Relaxed structures from a DFT study of Pd on Ga's site in InGaAs2 (P-4m2)

They can include metastable forms and reference structures, such as a clean host or a free molecule. Learned potentials proposed many of the starting structures, and made any amorphous part.

A periodic cell (As128Ga63In64Pd, charge +1, net moment 2 μB), relaxed in r2SCAN:
256
Lattice="-16.6121 0 11.8449 16.6121 0 11.8449 0 16.6121 -11.8449" pbc="T T T"
As -0.008 14.514 -10.244
As 2.077 16.58 -7.634
As -2.098 16.606 -7.525
In 0.001 8.298 -5.917
In -0.006 12.45 -5.926
In -4.169 16.606 -5.914
As 0.006 6.223 -4.309
As -4.156 10.381 -4.325
As -0.002 10.378 -4.322
As 4.154 10.377 -4.322
As -8.314 14.54 -4.314
As -4.159 14.529 -4.324
As 0.006 14.543 -4.349
As 4.146 14.542 -4.349
As 8.311 14.529 -4.323
Ga -6.23 10.382 -2.961
Ga -2.08 10.387 -2.965
Ga 2.076 10.386 -2.964
Ga -6.234 14.532 -2.957
Ga -2.076 14.546 -2.976
Ga 2.076 14.541 -2.977
Ga 6.228 14.546 -2.976
Ga 10.386 14.532 -2.957
Ga -2.067 6.229 -2.947
Ga 2.076 6.223 -2.937
Ga -10.392 14.535 -2.948
As -2.083 8.312 -1.599
As 2.076 8.311 -1.594
As -6.228 12.457 -1.597
As -2.073 12.468 -1.609
As 2.076 12.466 -1.608
As 6.224 12.468 -1.609
In -4.164 4.16 0.003
In -4.158 8.312 0.002
In -0.007 8.321 -0.008
In 4.159 8.321 -0.008
In 8.31 8.312 0.002
In -8.302 12.454 0.002
In -4.149 12.465 -0.004
In 0 12.469 -0.007
In 4.152 12.468 -0.007
In 8.301 12.465 -0.004
In 12.454 12.454 0.002
In -8.297 16.606 0.003
In 12.449 16.606 0.003
In -0.001 0.014 0.054
In 0.003 4.138 0.055
In 4.15 4.137 0.057
As -4.203 2.077 1.59
As -8.315 6.227 1.596
As -4.163 6.235 1.599
As 8.314 6.235 1.599
As -0.007 6.251 1.602
As 4.159 6.251 1.602
As -12.458 10.371 1.597
As -8.308 10.377 1.598
As -4.152 10.389 1.598
As -0.002 10.394 1.597
As 4.154 10.394 1.597
As 8.304 10.389 1.598
As 12.46 10.377 1.598
As -12.452 14.513 1.601
As -8.298 14.53 1.599
As -4.145 14.539 1.596
As 0.002 14.542 1.595
As 4.15 14.542 1.595
As 8.297 14.539 1.596
As 12.45 14.531 1.599
As -0.036 2.075 1.709
As 4.188 2.073 1.71
Ga 2.076 6.304 2.95
Ga -14.536 14.461 2.947
Ga -2.154 2.077 2.972
Pd 2.075 2.077 2.96
Ga -6.24 6.23 2.96
Ga -2.088 6.239 2.961
Ga 6.239 6.239 2.961
Ga -10.383 10.373 2.962
Ga -6.23 10.382 2.961
Ga -2.077 10.392 2.962
Ga 2.076 10.414 2.953
Ga 6.229 10.392 2.962
Ga 10.382 10.383 2.961
Ga -10.373 14.525 2.961
Ga -6.22 14.535 2.96
Ga -2.072 14.54 2.962
Ga 2.076 14.549 2.958
Ga 6.224 14.54 2.961
Ga 10.372 14.535 2.96
Ga 14.525 14.525 2.961
As 2.075 4.186 4.214
As -6.241 4.154 4.325
As -2.098 4.159 4.321
As 6.25 4.159 4.321
As -10.386 8.298 4.327
As -6.236 8.305 4.324
As -2.082 8.314 4.323
As 6.234 8.314 4.323
As 10.388 8.305 4.324
As 2.076 8.354 4.332
As -14.536 12.413 4.332
As -10.378 12.45 4.323
As -6.224 12.46 4.324
As -2.074 12.467 4.327
As 2.076 12.479 4.327
As 6.226 12.467 4.327
As 10.376 12.46 4.324
As 14.53 12.45 4.323
As -10.362 16.605 4.321
In -8.316 0.001 5.93
In 0.015 0.003 5.867
In 4.138 0.004 5.868
In -12.463 4.149 5.932
In -8.316 4.153 5.93
In -4.169 4.16 5.93
In 0.014 4.153 5.869
In 4.136 4.152 5.869
In 8.321 4.16 5.93
In 12.467 4.153 5.93
In -12.461 8.298 5.928
In -8.312 8.301 5.927
In -4.159 8.311 5.92
In -0.006 8.316 5.919
In 4.158 8.316 5.919
In 8.31 8.31 5.92
In 12.463 8.302 5.927
In -12.454 12.449 5.919
In -8.301 12.455 5.92
In -4.149 12.464 5.926
In 0.001 12.468 5.928
In 4.151 12.468 5.928
In 8.301 12.464 5.926
In 12.453 12.455 5.92
In -8.291 16.606 5.931
As -12.465 2.077 7.537
As -8.313 2.077 7.53
As -4.158 2.077 7.517
As 0.01 2.077 7.477
As 4.142 2.077 7.478
As 8.31 2.077 7.516
As 12.465 2.077 7.53
As -12.466 6.223 7.535
As -8.315 6.225 7.532
As -4.16 6.236 7.521
As 0.006 6.225 7.498
As 4.147 6.224 7.497
As 8.311 6.236 7.521
As 12.467 6.225 7.531
As -8.305 10.381 7.52
As -4.156 10.385 7.52
As -0.002 10.389 7.523
As 4.154 10.388 7.523
As 8.308 10.385 7.52
As -4.146 14.54 7.531
As 0.005 14.543 7.536
As 4.146 14.543 7.535
Ga -14.537 2.076 8.91
Ga -10.389 2.077 8.899
Ga -6.233 2.077 8.887
Ga -2.07 2.076 8.861
Ga 2.075 2.076 8.858
Ga 6.223 2.077 8.861
Ga 10.385 2.076 8.887
Ga 14.541 2.077 8.899
Ga -10.394 6.229 8.898
Ga -6.235 6.233 8.887
Ga -2.077 6.22 8.87
Ga 2.077 6.224 8.868
Ga 6.228 6.22 8.87
Ga 10.386 6.233 8.887
Ga -10.38 10.387 8.88
Ga -6.23 10.382 8.884
Ga -2.081 10.378 8.88
Ga 2.076 10.379 8.881
Ga 6.232 10.378 8.88
Ga -2.068 14.535 8.897
Ga 2.076 14.542 8.907
As -6.224 -0.001 10.244
As -2.07 0.006 10.232
As 2.076 0.005 10.23
As 6.222 0.006 10.232
As 10.376 -0.002 10.245
As -2.07 4.147 10.232
As 2.076 4.148 10.23
As 6.222 4.147 10.232
As -6.224 4.154 10.244
As 10.376 4.155 10.244
As -10.377 8.312 10.246
As -6.228 8.308 10.247
As -2.073 8.298 10.236
As 2.076 8.299 10.238
As 6.225 8.298 10.236
As 10.38 8.308 10.247
As -6.232 12.457 10.248
As -2.084 12.453 10.246
As 6.236 12.453 10.246
As -10.388 0.006 10.269
As -14.535 4.141 10.29
As -10.39 4.146 10.271
As 14.541 4.146 10.271
As 2.076 12.454 10.251
In -4.145 0.002 11.84
In 0.004 0.003 11.836
In 4.148 0.003 11.836
In 8.297 0.002 11.84
In -8.297 4.16 11.848
In -4.145 4.152 11.84
In 0.004 4.151 11.836
In 4.148 4.15 11.836
In 8.297 4.152 11.84
In -4.149 8.301 11.841
In -0.001 8.297 11.837
In 4.152 8.297 11.837
In 8.301 8.301 11.84
In -0.007 12.443 11.837
In 4.159 12.443 11.836
In -12.46 0.013 11.898
As -8.258 2.077 13.434
As -4.133 2.077 13.44
As 0.005 2.077 13.439
As 4.146 2.077 13.439
As 8.284 2.077 13.44
As -4.145 6.227 13.44
As 0.002 6.223 13.44
As 4.15 6.223 13.44
As -0.002 10.371 13.442
Ga -10.305 2.076 14.818
Ga -6.198 2.077 14.814
Ga -2.064 2.076 14.81
Ga 2.076 2.077 14.807
Ga 6.215 2.076 14.81
Ga 10.349 2.077 14.814
Ga -6.22 6.23 14.805
Ga -2.072 6.225 14.806
Ga 2.076 6.217 14.803
Ga 6.223 6.224 14.806
Ga -2.078 10.373 14.807
Ga 2.076 10.351 14.798
As -6.219 -0.001 16.17
As -2.07 0.002 16.172
As 2.076 0.006 16.174
As 6.222 0.002 16.172
As 10.371 -0.001 16.17
As 2.076 4.148 16.173
As -6.219 4.155 16.17
As -2.07 4.151 16.172
As 6.222 4.151 16.172
As -2.074 8.298 16.172
As 2.076 8.287 16.173
In -4.144 0.001 17.775
In 0.002 0.004 17.777
In 4.15 0.004 17.777
In 0.002 4.149 17.777
As 0.004 2.077 19.382
As -2.072 0.006 22.114
As 2.076 0.01 22.135

A periodic cell (As128Ga63In64Pd, charge +1), relaxed in HSE06:
256
Lattice="-16.6389 0 11.8529 16.6389 0 11.8529 0 16.6389 -11.8529" pbc="T T T"
As -0.005 14.515 -10.258
As 2.079 16.509 -7.689
As -2.085 16.621 -7.523
In 0.031 16.628 -5.98
In 4.127 16.628 -5.98
In -0.009 12.46 -5.928
In -4.169 16.633 -5.918
As 0.011 14.558 -4.356
As 4.148 14.558 -4.356
As 0.004 6.232 -4.32
As -4.163 10.397 -4.334
As -0.004 10.389 -4.328
As 4.162 10.389 -4.328
As -8.333 14.568 -4.316
As -4.167 14.554 -4.332
As 8.326 14.554 -4.332
Ga -6.24 10.399 -2.965
Ga -2.085 10.403 -2.969
Ga 2.079 10.403 -2.967
Ga -6.248 14.558 -2.958
Ga -2.079 14.567 -2.98
Ga 2.079 14.558 -2.974
Ga 6.238 14.567 -2.98
Ga 10.406 14.558 -2.958
Ga -2.063 6.235 -2.941
Ga 2.079 6.242 -2.947
Ga -10.417 14.564 -2.941
As -2.09 8.327 -1.597
As 2.079 8.329 -1.594
As -6.238 12.478 -1.595
As -2.076 12.488 -1.608
As 2.079 12.484 -1.601
As 6.235 12.488 -1.608
In -4.159 4.164 0.01
In -4.165 8.326 0.002
In -0.009 8.348 -0.014
In 4.168 8.348 -0.014
In 8.324 8.326 0.002
In -8.315 12.473 0.002
In -4.155 12.485 -0.006
In -0.002 12.493 -0.008
In 4.16 12.493 -0.008
In 8.313 12.485 -0.006
In 12.473 12.473 0.002
In -8.321 16.634 0.01
In 12.48 16.634 0.01
In 0.032 0.003 0.073
In 0.032 4.156 0.073
In 4.127 4.156 0.073
As -4.145 2.08 1.598
As -8.329 6.234 1.59
As -4.169 6.246 1.597
As 8.327 6.246 1.597
As -0.005 6.284 1.595
As 4.163 6.284 1.594
As -12.478 10.378 1.592
As -8.321 10.392 1.594
As -4.16 10.406 1.594
As -0.002 10.42 1.592
As 4.161 10.42 1.592
As 8.318 10.406 1.594
As 12.479 10.392 1.594
As -12.476 14.515 1.594
As -8.312 14.552 1.597
As -4.152 14.564 1.59
As 0.002 14.571 1.589
As 4.157 14.571 1.589
As 8.31 14.564 1.59
As 12.47 14.552 1.597
As 0.078 2.08 1.714
As 4.081 2.08 1.714
Ga -6.238 2.08 2.975
Ga -2.083 2.08 3.012
Ga 6.241 2.08 3.012
Ga -6.251 6.241 2.962
Ga -2.086 6.261 2.958
Ga 6.245 6.261 2.958
Ga 2.079 6.407 2.95
Ga -10.4 10.386 2.962
Ga -6.24 10.399 2.964
Ga -2.08 10.413 2.962
Ga 6.239 10.413 2.962
Ga 10.399 10.399 2.964
Ga 2.079 10.467 2.955
Ga -14.56 14.391 2.95
Ga -10.394 14.538 2.958
Ga 14.553 14.538 2.958
Ga -6.23 14.558 2.962
Ga -2.075 14.566 2.961
Ga 2.079 14.585 2.96
Ga 6.233 14.566 2.961
Ga 10.388 14.558 2.962
Pd 2.079 2.08 3.186
As 2.079 4.289 4.164
As -6.245 4.161 4.334
As -2.085 4.178 4.33
As 6.244 4.178 4.33
As -10.402 8.309 4.333
As -6.249 8.317 4.333
As -2.087 8.332 4.331
As 6.245 8.332 4.331
As 10.408 8.317 4.333
As 2.079 8.425 4.348
As -14.56 12.373 4.348
As -10.394 12.466 4.331
As -6.231 12.482 4.333
As -2.078 12.49 4.333
As 2.079 12.523 4.337
As 6.237 12.49 4.333
As 10.39 12.482 4.333
As 14.552 12.466 4.331
As -10.395 16.621 4.33
In -8.328 0.003 5.937
In -12.481 4.154 5.936
In -8.328 4.156 5.937
In -4.169 4.166 5.934
In 0.031 4.171 5.873
In 4.127 4.171 5.873
In 8.328 4.166 5.934
In 12.487 4.156 5.937
In -12.48 8.308 5.931
In -8.328 8.311 5.933
In -4.168 8.324 5.923
In -0.009 8.339 5.925
In 4.168 8.339 5.925
In 8.326 8.324 5.923
In 12.487 8.311 5.933
In -12.471 12.46 5.925
In -8.313 12.475 5.923
In -4.152 12.488 5.933
In -0.001 12.49 5.931
In 4.159 12.49 5.931
In 8.311 12.488 5.934
In 12.471 12.475 5.923
In -8.311 16.633 5.934
As -12.485 2.08 7.539
As -8.333 2.08 7.539
As -4.165 2.08 7.516
As 0.021 2.08 7.462
As 4.138 2.08 7.462
As 8.323 2.08 7.516
As 12.492 2.08 7.539
As -12.484 6.232 7.533
As -8.333 6.231 7.537
As -4.167 6.245 7.521
As 0.011 6.24 7.497
As 4.148 6.241 7.497
As 8.326 6.245 7.521
As 12.492 6.231 7.537
As -8.317 10.397 7.519
As -4.163 10.401 7.519
As -0.004 10.41 7.524
As 4.162 10.41 7.524
As 8.322 10.401 7.519
As -4.147 14.568 7.537
As 0.004 14.567 7.533
As 4.155 14.567 7.533
Ga -14.56 2.08 8.917
Ga -10.416 2.08 8.917
Ga -6.247 2.08 8.896
Ga -2.069 2.08 8.858
Ga 2.079 2.08 8.863
Ga 6.227 2.08 8.858
Ga 10.406 2.08 8.896
Ga 14.575 2.08 8.917
Ga -10.417 6.235 8.912
Ga -6.248 6.241 8.895
Ga -2.079 6.231 8.873
Ga 2.079 6.241 8.879
Ga 6.238 6.231 8.873
Ga 10.406 6.241 8.895
Ga -10.395 10.403 8.884
Ga -6.24 10.399 8.888
Ga -2.085 10.396 8.884
Ga 2.079 10.396 8.886
Ga 6.244 10.396 8.884
Ga -2.063 14.564 8.912
Ga 2.079 14.557 8.906
As -2.073 0.008 10.238
As 2.079 0.005 10.239
As 6.231 0.008 10.238
As -2.073 4.152 10.238
As 2.079 4.155 10.239
As 6.231 4.152 10.238
As -2.076 8.31 10.245
As 6.235 8.31 10.245
As -10.424 0.01 10.301
As -6.242 0.001 10.262
As 10.4 0.001 10.262
As -10.424 4.15 10.301
As 14.582 4.15 10.301
As -14.56 4.16 10.287
As -6.242 4.159 10.262
As 10.4 4.159 10.262
As -10.39 8.327 10.256
As -6.238 8.321 10.258
As 2.079 8.314 10.251
As 10.396 8.321 10.258
As -6.243 12.478 10.258
As -2.09 12.471 10.256
As 2.079 12.47 10.259
As 6.249 12.471 10.256
In -4.153 0.004 11.845
In 0.003 0.006 11.841
In 4.156 0.006 11.841
In 8.311 0.004 11.845
In -4.152 4.156 11.845
In 0.003 4.154 11.841
In 4.156 4.154 11.841
In 8.311 4.156 11.845
In -4.155 8.314 11.847
In -0.002 8.305 11.845
In 4.16 8.305 11.845
In 8.313 8.314 11.847
In -0.009 12.45 11.839
In 4.168 12.45 11.839
In -12.512 0.003 11.926
In -8.321 4.164 11.863
As -4.164 2.08 13.445
As -0.001 2.08 13.442
As 4.16 2.08 13.442
As 8.323 2.08 13.445
As -4.152 6.234 13.442
As 0.002 6.227 13.442
As 4.157 6.227 13.442
As -0.002 10.378 13.445
As -8.336 2.08 13.451
Ga -6.242 2.08 14.828
Ga -2.08 2.08 14.819
Ga 2.079 2.08 14.816
Ga 6.238 2.08 14.819
Ga -6.23 6.241 14.814
Ga -2.075 6.233 14.814
Ga 2.079 6.214 14.813
Ga 6.233 6.233 14.814
Ga 2.079 10.331 14.808
Ga -2.08 10.386 14.815
As -6.235 -0.001 16.187
As -2.078 0.003 16.187
As 2.079 0.012 16.19
As 6.236 0.003 16.187
As 10.394 -0.001 16.187
As 2.079 4.147 16.19
As -6.235 4.161 16.187
As -2.078 4.156 16.187
As 6.236 4.156 16.187
As -2.078 8.309 16.186
As 2.079 8.276 16.19
In -4.152 0.003 17.79
In 0.001 0.006 17.789
In 4.158 0.006 17.789
In 0.001 4.154 17.789
In -0.001 8.308 17.784
As 0.005 2.08 19.391
As 2.079 -0.001 22.14
As -2.057 0.01 22.154

A periodic cell (As128Ga63In64Pd, net moment 3 μB), relaxed in r2SCAN:
256
Lattice="-16.6121 0 11.8449 16.6121 0 11.8449 0 16.6121 -11.8449" pbc="T T T"
As 0.002 14.538 -10.244
Ga -2.075 14.539 -8.883
Ga 2.076 14.523 -8.873
As 2.076 16.61 -7.554
In 0 8.304 -5.921
In -4.153 12.459 -5.923
In -0.001 12.458 -5.921
In 4.153 12.458 -5.921
In 0.016 16.605 -5.937
In 4.135 16.606 -5.937
As 0.001 6.228 -4.321
As -4.155 10.383 -4.324
As -0.001 10.381 -4.322
As 4.153 10.381 -4.322
As -8.307 14.535 -4.324
As -4.154 14.535 -4.323
As -0.001 14.533 -4.321
As 4.153 14.533 -4.321
As 8.306 14.535 -4.323
Ga -2.077 6.232 -2.962
Ga 2.076 6.224 -2.953
Ga -6.231 10.383 -2.961
Ga -2.079 10.383 -2.961
Ga 2.076 10.381 -2.96
Ga 6.23 10.382 -2.961
Ga -6.23 14.535 -2.961
Ga -2.079 14.537 -2.96
Ga 2.076 14.534 -2.961
Ga 6.231 14.537 -2.96
Ga 10.382 14.534 -2.961
As -2.078 8.307 -1.599
As 2.076 8.305 -1.596
As -6.23 12.459 -1.598
As -2.078 12.459 -1.598
As 2.076 12.458 -1.597
As 6.229 12.459 -1.598
In -0.007 0.017 0.014
In -0.007 4.137 0.014
In 4.16 4.136 0.015
In -4.155 4.154 -0.001
In -8.306 8.306 0.002
In -4.154 8.305 0.001
In -0.002 8.302 0
In 4.154 8.302 0
In 8.306 8.305 0.001
In -12.459 12.463 0
In -8.307 12.46 0.001
In -4.154 12.459 0.002
In -0.001 12.459 0
In 4.153 12.458 0
In 8.306 12.459 0.001
In 12.458 12.46 0.001
As -4.172 2.077 1.595
As -0.005 2.077 1.631
As 4.157 2.076 1.63
As -8.308 6.229 1.598
As -4.153 6.229 1.599
As 0.002 6.228 1.6
As 4.15 6.228 1.6
As 8.305 6.229 1.599
As -12.459 10.384 1.599
As -8.307 10.383 1.6
As -4.153 10.382 1.6
As -0.001 10.382 1.599
As 4.153 10.382 1.599
As 8.305 10.382 1.6
As 12.459 10.383 1.6
As -12.462 14.538 1.601
As -8.307 14.536 1.599
As -4.152 14.536 1.599
As -0.001 14.536 1.598
As 4.152 14.536 1.599
As 8.304 14.536 1.598
As 12.459 14.536 1.599
Ga -2.091 2.076 2.951
Pd 2.076 2.077 2.958
Ga -10.384 6.229 2.961
Ga -6.23 6.229 2.96
Ga -2.074 6.227 2.961
Ga 2.076 6.243 2.972
Ga 6.226 6.227 2.961
Ga 10.382 6.229 2.96
Ga -10.384 10.383 2.963
Ga -6.23 10.382 2.961
Ga -2.076 10.382 2.963
Ga 2.076 10.393 2.959
Ga 6.228 10.382 2.963
Ga 10.382 10.382 2.962
Ga 14.536 10.383 2.963
Ga -10.386 14.539 2.962
Ga -6.23 14.537 2.96
Ga -2.077 14.536 2.962
Ga 2.076 14.54 2.96
Ga 6.228 14.536 2.962
Ga 10.382 14.537 2.96
As -2.075 0.002 4.323
As -6.229 4.153 4.324
As -2.075 4.151 4.322
As 2.076 4.156 4.29
As 6.227 4.151 4.322
As -10.384 8.305 4.324
As -6.23 8.305 4.323
As -2.077 8.305 4.324
As 2.076 8.324 4.328
As 6.229 8.305 4.324
As 10.381 8.306 4.323
As -14.536 12.442 4.328
As -10.383 12.46 4.324
As -6.231 12.46 4.323
As -2.076 12.46 4.325
As 2.076 12.465 4.325
As 6.228 12.46 4.325
As 10.382 12.46 4.323
As 14.535 12.46 4.324
In -8.306 -0.001 5.923
In -4.15 -0.001 5.922
In 8.302 -0.001 5.922
In -12.46 4.152 5.925
In -8.306 4.154 5.923
In -4.15 4.154 5.922
In 0.017 4.159 5.907
In 4.135 4.16 5.908
In 8.302 4.154 5.922
In 12.458 4.154 5.923
In -12.46 8.304 5.924
In -8.307 8.307 5.921
In -4.153 8.306 5.922
In -0.001 8.307 5.924
In 4.153 8.307 5.924
In 8.304 8.306 5.922
In 12.458 8.307 5.921
In -8.308 12.459 5.922
In -4.154 12.459 5.921
In 0 12.461 5.924
In 4.152 12.461 5.924
In 8.306 12.459 5.922
As -12.461 2.077 7.525
As -8.305 2.077 7.52
As -4.152 2.076 7.519
As 0.004 2.076 7.506
As 4.148 2.077 7.506
As 8.304 2.076 7.519
As 12.457 2.077 7.52
As -12.462 6.228 7.524
As -8.306 6.23 7.521
As -4.154 6.23 7.521
As -0.001 6.232 7.523
As 4.153 6.232 7.523
As 8.306 6.23 7.521
As 12.458 6.23 7.521
As -8.306 10.382 7.521
As -4.154 10.383 7.521
As -0.001 10.384 7.523
As 4.153 10.385 7.523
As 8.306 10.383 7.521
As -4.154 14.535 7.521
As 0.002 14.537 7.524
As 4.15 14.537 7.524
Ga -14.536 2.077 8.894
Ga -10.382 2.077 8.884
Ga -6.228 2.077 8.883
Ga -2.071 2.077 8.875
Ga 2.076 2.077 8.874
Ga 6.223 2.076 8.875
Ga 10.38 2.077 8.883
Ga 14.534 2.077 8.884
Ga -10.384 6.232 8.883
Ga -6.23 6.231 8.884
Ga -2.079 6.228 8.885
Ga 2.076 6.231 8.884
Ga 6.231 6.229 8.885
Ga 10.381 6.231 8.884
Ga -6.23 10.382 8.884
Ga -2.078 10.383 8.884
Ga 2.076 10.384 8.885
Ga 6.23 10.383 8.884
Ga -2.076 14.533 8.883
Ga 2.076 14.541 8.892
Ga 6.228 14.534 8.883
As -10.38 -0.001 10.244
As -6.228 0 10.245
As -2.076 0.002 10.244
As 2.076 0.001 10.243
As 6.227 0.002 10.244
As 10.38 0 10.245
As -10.38 4.154 10.244
As -6.228 4.154 10.245
As -2.075 4.151 10.244
As 2.076 4.151 10.243
As 6.227 4.151 10.243
As 10.38 4.154 10.245
As 14.532 4.154 10.244
As -10.382 8.307 10.246
As -6.23 8.307 10.247
As -2.078 8.306 10.246
As 2.076 8.307 10.248
As 6.23 8.307 10.247
As 10.382 8.307 10.247
As -6.23 12.458 10.247
As -2.078 12.459 10.247
As 2.076 12.461 10.248
As 6.23 12.459 10.247
As -14.536 4.149 10.262
In -8.305 0 11.844
In -4.152 0 11.844
In 0.001 0 11.842
In 4.151 0 11.843
In 8.304 0 11.843
In 12.457 0 11.844
In -8.305 4.154 11.844
In -4.151 4.152 11.844
In 0.001 4.153 11.843
In 4.151 4.153 11.843
In 8.303 4.152 11.844
In -4.154 8.307 11.846
In -0.002 8.307 11.845
In 4.153 8.307 11.845
In -0.002 12.463 11.845
In -12.453 0.016 11.859
As -8.289 2.077 13.44
As -4.147 2.076 13.443
As 0.001 2.076 13.443
As 4.15 2.077 13.443
As 8.298 2.076 13.443
As -4.153 6.229 13.443
As -0.001 6.229 13.443
As 4.152 6.229 13.443
As -0.001 10.384 13.443
Ga -10.37 2.076 14.796
Ga -6.22 2.077 14.809
Ga -2.073 2.077 14.808
Ga 2.076 2.077 14.806
Ga 6.224 2.077 14.808
Ga 10.371 2.077 14.809
Ga -2.077 6.229 14.806
Ga 2.076 6.226 14.805
Ga 2.076 10.373 14.804
As -10.385 0.003 16.168
As -6.231 0 16.169
As -2.077 0 16.17
As 2.076 0.002 16.17
As 6.228 0 16.17
As 10.382 0 16.169
As -6.231 4.154 16.169
As -2.077 4.153 16.169
As 2.076 4.151 16.17
As 6.228 4.153 16.17
As -2.077 8.306 16.169
As 2.076 8.3 16.17
In -4.154 -0.001 17.768
In -0.001 0.001 17.77
In 4.152 0.001 17.77
In -0.001 4.152 17.77
As 0.001 2.077 19.37
As -2.08 -0.001 22.089
As 2.076 0.004 22.107
